Calculated properties

crystal  symmetry  case  functional  remark  result
HfN  No. 225  free-standing [100] nanowire (d = 0.62 nm), 12 atoms per unit cell, composition Hf6N6, T = 300 K, transport along the wire axis  PBEsol + non-self-consistent spin-orbit coupling on rescaled r2SCAN geometries  not checked against measurements  ballistic conductance 5.02 G₀; ballistic conductance per cross-sectional area 1.29 ×10¹⁵ S/m²; ratio to the bulk's ballistic conductance per area 1.23; ratio to the bulk's conductivity (at the same constant relaxation time) 0.848
ZrSi2  No. 63  free-standing [100] nanowire (d = 0.42 nm), 3 atoms per unit cell, composition ZrSi2, T = 300 K, transport along the wire axis  PBEsol on rescaled r2SCAN geometries  not checked against measurements; another spin state competes  ballistic conductance (Fermi level shifted by -0.2 eV) 1.82 G₀; ballistic conductance (Fermi level shifted by -0.1 eV) 1.53 G₀; ballistic conductance (Fermi level shifted by +0.1 eV) 1.92 G₀; ballistic conductance (Fermi level shifted by +0.2 eV) 2.83 G₀
Al3Ti  No. 139  free-standing [110] nanowire (d = 1.33 nm), D0₂₂ phase, 48 atoms per 1D cell, Al36Ti12, 300 K, j ∥ wire axis  RPBE on rescaled r2SCAN geometries  not checked against measurements  ballistic conductance (Fermi level shifted by -0.2 eV) 5.80 G₀; ballistic conductance (Fermi level shifted by -0.1 eV) 5.40 G₀; ballistic conductance (Fermi level shifted by +0.1 eV) 5.10 G₀; ballistic conductance (Fermi level shifted by +0.2 eV) 4.02 G₀
Ru2Si  No. 62  free-standing [100] nanowire (d = 0.87 nm), 24 atoms per unit cell, composition Ru16Si8, T = 300 K, transport along the wire axis  DFT (r2SCAN)  not checked against measurements; partly reconstructed from the ideal cut  ballistic conductance 2.32 G₀; ballistic conductance per cross-sectional area 0.303 ×10¹⁵ S/m²; ratio to the bulk's ballistic conductance per area 0.605; ratio to the bulk's conductivity (at the same constant relaxation time) 0.679
PtAl2  No. 225  free-standing [100] nanowire (d = 1.15 nm), 36 atoms per unit cell, composition Al24Pt12, T = 300 K, transport along the wire axis  RPBE on rescaled r2SCAN geometries  not checked against measurements; partly reconstructed from the ideal cut  ballistic conductance (Fermi level shifted by -0.2 eV) 5.52 G₀; ballistic conductance (Fermi level shifted by -0.1 eV) 5.29 G₀; ballistic conductance (Fermi level shifted by +0.1 eV) 5.21 G₀; ballistic conductance (Fermi level shifted by +0.2 eV) 5.57 G₀
TiAl  No. 123  free-standing [110] nanowire (d = 0.93 nm), 4-atom-cell indexing, 12-atom period of composition Al6Ti6, T = 300 K, transport along the wire axis  PBEsol on rescaled r2SCAN geometries  not checked against measurements; a lower magnetic state may have been missed  ballistic conductance (Fermi level shifted by -0.2 eV) 5.40 G₀; ballistic conductance (Fermi level shifted by -0.1 eV) 5.89 G₀; ballistic conductance (Fermi level shifted by +0.1 eV) 4.33 G₀; ballistic conductance (Fermi level shifted by +0.2 eV) 4.70 G₀
Co  No. 225  free-standing [111] nanowire (d = 0.47 nm), 10 atoms/cell, 300 K, I ∥ wire axis  DFT-PBEsol  not checked against measurements; partly reconstructed from the ideal cut; a lower magnetic state may have been missed  ballistic conductance 2.66 G₀; ballistic conductance per cross-sectional area 1.19 ×10¹⁵ S/m²; ratio to the bulk's ballistic conductance per area 0.728; ratio to the bulk's conductivity (at the same constant relaxation time) 0.950; share of the ballistic conductance in the majority spin channel 56 %